crystal  symmetry  case  functional  remark  result
HfZr3Ti4N8  R3m  -  DFT-r2SCAN  -  density of states within about 0.4 eV of the Fermi level 0.375 states/eV per atom
CaFeNiAs2  I-4m2  (100) surface, 6.0 Å film  WC  not the ground state; doubtful: it includes the strain energy of another functional's geometry  surface energy 1.42 J/m2
V6RuCo  Pm-3  Ir substitutional on Co (Ir_Co), on 1 of 4 sublattice sites  DFT-PBEsol  -  density of states within about 0.4 eV of the Fermi level 0.884 states/eV per atom
Ir3Zn (100) surface  I4/mmm  5.7 Å slab  r2SCAN+D3(BJ)  -  work function 5.34 eV
Li4NpO5  I4/m  -  DFT-r2SCAN  doubtful  calculated widest gap near the Fermi level 1.921 eV
SrRhZn  P4/nmm  -  DFT-r2SCAN  -  lattice constant a 4.541 Å; lattice constant c 6.864 Å; density 6.006 g/cm³; mean distance to the nearest neighbour 2.714 Å; shortest distance between two atoms 2.532 Å
CaIn3  P63/mmc  -  MS0  -  density of states within about 0.4 eV of the Fermi level 0.489 states/eV per atom
Ag2HgSnS2Se2  C2  Au substitutional on Ag (Au_Ag), x_Au = 25%  vdW-DF3-opt2  -  calculated widest gap near the Fermi level 0.404 eV; calculated gap between filled and empty levels 0.404 eV
TaSi2  P3112  Sn substitutional on Ta (Sn_Ta), on 1 of 9 sublattice sites  r2SCAN+rVV10  -  density of states within about 0.4 eV of the Fermi level 0.298 states/eV per atom
Cu2GeTe3  Imm2  (010) surface, 12.6 Å film  DFT-PBEsol  -  density of states within about 0.2 eV of the Fermi level 0.182 states/eV per atom
Y3TaO7  P-1  Cl substituting for O (site 1 of 7), 1 in 28  DFT-r2SCAN  -  net spin moment of the cell 1 μB; largest spin moment on one atom 0.360 μB
Nb2Ru6B  Fm-3m  -  DFT-HSE06  -  density of states within about 0.2 eV of the Fermi level 0.258 states/eV per atom
RuCo2GeSi2  P4mm  -  PET-OMat-S (machine-learned potential)  without LO-TO splitting  top optical phonon 368 cm-1
CsPbI3  Cmcm  neutral vacant Cs site (Va_Cs), 30-atom supercell  DFT (LDA)  -  calculated widest gap near the Fermi level 2.176 eV; calculated gap between filled and empty levels 0.000 eV
Ba2Pd4SbS7  Cm  close dopant pair  HISS  doubtful: it includes the strain energy of another functional's geometry  interaction energy of the pair (negative for attraction) -0.985 eV
V4CrMn3 (110) surface  P4/mmm  4.0 Å slab  DFT-r2SCAN  -  mean distance to the nearest neighbour 2.285 Å; distance between the film's outermost nuclei 1.933 Å; shortest distance between two atoms 2.265 Å